Compound  Symmetry  System  Functional  Specific surface energy [J m-2]
SOF2  P21/c  (101) surface  r2SCAN+rVV10  0.13